| formula | space group | system | functional | remark | result |
|---|---|---|---|---|---|
| HfO2 with the monoclinic P21/c structure, Ni acceptors on 6.25% of the cation sublattice, O-site vacancies (3.12%) providing charge compensation | - | fully relaxed, single Hf30Ni2O62 SQS | LDA | not checked against measurements; the gap is narrow, which makes responses unsure | mean optical permittivity 5.23 |
| amorphous multicomponent oxide with In, Ga and Zn cations in a mole ratio of 1:2:1 | - | O atom (bonded to 2 Ga and 2 Zn at 1.84 to 2.44 Å), undefected host, quenched structure no. 1 | HSE06 on r2SCAN geometries | such values missed their lab check; a learned potential made the glass | quadrupole coupling C_Q of ¹⁷O 4.10 MHz |
| wurtzite gallium nitride | No. 186 | F at the N position, lowest formation energy configuration for each q | r²SCAN | not checked against measurements | lowest principal value of the elastic dipole (positive if it expands the crystal) (charge +2, Fermi level at the valence band top) 4.1 eV; middle principal value of the elastic dipole (positive if it expands the crystal) (charge +2, Fermi level at the valence band top) 10.7 eV; highest principal value of the elastic dipole (positive if it expands the crystal) (charge +2, Fermi level at the valence band top) 10.7 eV |
| cubic calcium fluoride | - | Ca vacancy, charge -2, atom: Ca with 8 F at 2.25 to 2.40 Å, 3.8 Å from the defect | PBEsol ΔSCF on r2SCAN geometries | such values missed their lab check, which had only other elements | core-level Ca 2p binding-energy shift (relative to the perfect crystal) -1.06 eV |
| Σ9 (114)[1-10] symmetric tilt grain boundary in bcc W | - | loading along the GB normal at 0 K, no Poisson relaxation, 34-site bicrystal cell, narrowest dimension 4.5 Å, GB separation 13 Å, cutoff 450 eV, strain from clean bicrystal length L_0, σ > 0 in tension | PBEsol | not fully relaxed | normal stress (at 15% strain) 23.0 GPa |
| diamond cubic silicon | No. 227 | migration of the In interstitial, path: the lowest for long-range travel, charge +1 | PBEsol | a rival form or path lies close; the same calculation in r2SCAN missed its lab check | migration volume (positive if pressure raises the barrier) 2.5 Å³; slope of the migration barrier with tensile biaxial strain in the (001) plane (minimum over orientations) -27 meV/%; slope of the migration barrier with tensile biaxial strain in the (001) plane (maximum over orientations) 2 meV/%; slope of the migration barrier with tensile strain under uniaxial stress along [110] (minimum over orientations) -52 meV/%; slope of the migration barrier with tensile strain under uniaxial stress along [110] (maximum over orientations) 55 meV/% |
| amorphous gallium zinc oxide with an atomic Ga:Zn ratio of 5:1 | - | O vacancy holding one H (charge 0; as H on metal; the missing O was bonded to 2 Ga and 1 Zn; nearest metals Ga at 1.6 Å, Ga at 1.8 Å, Zn at 2.2 Å, Ga at 2.9 Å and Ga at 3.1 Å) | LAK on r2SCAN geometries | not checked against measurements; a learned potential made the glass; it may ionize in a larger cell; this form is never the stable one in HSE06 | standard deviation of the whole ESR pattern from In, Ga and H hyperfine splittings 128.0 mT; standard deviation of the whole ESR pattern from In, Ga and H hyperfine splittings (without the nucleus that adds most) 11.7 mT; participation ratio of the spin (as a share of a cell of about 170 atoms) 0.028 |
| amorphous indium gallium oxide with an atomic In:Ga ratio of 1:1 | - | In atom (bonded to 5 O; 2.97 Å from the defect) at interstitial H (charge +1; as a hydroxyl; nearest metals Ga at 2.4 Å, In at 2.6 Å, Ga at 2.9 Å, In at 3.0 Å and In at 3.2 Å) | HSE06 on r2SCAN geometries | such values missed their lab check, which had only other elements; a learned potential made the glass | quadrupole coupling C_Q of ¹¹⁵In 254 MHz |
| an adlayer of acac on Al/Rh-terminated RhAl(110) | - | 1.01 nm² cell, acac: acetylacetonate | RPBE//rev-vdW-DF2 | not checked against measurements | mean formation energy per adsorbate (1.0 per nm², against CH4(g), H2O(g) and H2(g)) 6.10 eV; mean formation energy per adsorbate (2.0 per nm², against CH4(g), H2O(g) and H2(g)) 6.39 eV; mean formation energy per adsorbate (3.0 per nm², against CH4(g), H2O(g) and H2(g)) 6.39 eV; mean formation energy per adsorbate (4.0 per nm², against CH4(g), H2O(g) and H2(g)) 6.79 eV |
| amorphous multicomponent oxide with In, Ga and Zn cations in a mole ratio of 1:3:2 | - | In atom (with a share of the trapped electrons; neighbours O at 2.20, 2.30 and 2.45 Å; nearest metal Ga at 3.03 Å; 2.65 Å from the defect) at interstitial H (charge -1; as a hydroxyl; nearest metals Zn at 2.4 Å, In at 2.7 Å, In at 2.8 Å, Ga at 2.8 Å and Ga at 3.0 Å) | LAK on r2SCAN geometries | such values missed their lab check, which had only other elements; a learned potential made the glass; it may ionize in a larger cell; metals trap two of the electrons, and in HSE06 such forms are almost never as stable as charge +1 | quadrupole coupling C_Q of ¹¹⁵In -257 MHz; field-gradient asymmetry η 0.78 |
| cell of 16 MgO formula units in the NaCl structure with 1 Be substituting for Mg | - | (111) film, -2% epitaxial strain, Cm phase | PBEsol | not checked against measurements | lowest zone-center optical phonon (32-atom cell, no LO-TO splitting) 202 cm-1; highest zone-center optical phonon (32-atom cell, no LO-TO splitting) 690 cm-1 |
| t-Hf0.5Zr0.5O2 (P42/nmc) | - | film constrained in plane to the (101) net of the polar phase, biaxially strained by -2%, own lowest-energy orientation, alloy modeled by one Hf16Zr16O64 SQS | LDA | not checked against measurements | mean optical permittivity 5.41 |
| wurtzite GaN doped with 8.33% Gd on the cation sites | - | film orientation (0001), biaxial strain -3%, one Ga44Gd4N48 SQS, switching path: uniform, via layered hexagonal | LDA | not checked against measurements | switching barrier 602.1 meV per formula unit; energy of the reversed state relative to the start, with the dopants left in place 0.3 meV per formula unit |
| α-cristobalite SiO2(101) surface with 4.9 single silanol groups per nm² | - | loss peak (mostly the O-H stretch of weakly hydrogen-bonded OH bonded to Si; the lower in wavenumber of 2 such) in the infrared difference spectrum (after less before, reacting groups only, field normal to the surface, 20 cm-1 line width) of the step Hf-O-H* + HfCl4 → Hf-O-HfCl3* + HCl (earlier: HfCl4 binds at O-H and loses Cl as HCl, then H2O replaces the grafted group's Cl with OH, releasing HCl (three times)), supercell cross-section 1.6 nm² | r2SCAN+rVV10 | such values missed their lab check in r2SCAN+rVV10; the product may have lower forms | harmonic wavenumber 3676 cm-1 |
| single Si atom adsorbed on the fcc Ir(111) surface in each periodic cell | - | A = 102 Å² per surface cell | r2SCAN + Boltzmann transport | this method missed its lab check | diffuseness 1 - p of electron scattering (share of drift momentum lost, 0 if specular) 0.684; added resistivity times thickness per surface of a thick film 4.01 μΩ cm nm; diffuse-scattering cross-section per defect 18.2 Å²; rise in resistivity times thickness over the clean surface's, scaled to one defect per nm² 1.07 μΩ cm nm |
| organosilicate glass (SiCOH) with CH3/Si = 2/3 (Si27C18O45H54 model) | - | reaction Si-CH3 + HF → Si-F + CH4 of one molecule with one Si-CH3 bond, scission of one 1.83 Å bond chosen for its low-lying transition state, with 3 O and 1 C around the attacked silicon and 3 H and 1 Si around the leaving carbon, whose other bonds lie 109°, 110° and 113° from it | r2SCAN+rVV10 | not checked against measurements; the glass is a bond-switching model | energy of the molecule beside the bond before it reacts (relative to the free gas and the empty glass) -0.43 eV |